First-principles data

Crystal	Space group	Functional	Result
hexagonal PbHgSSe	P-6m2	r²SCAN+D3(BJ)	DOS within ~0.2 eV of EF 0.160 states/eV per atom
tetragonal LaYSc2O6 (lanthanum yttrium scandium oxide)	P4/mmm	r2SCAN	volume 13.0 Å^3/atom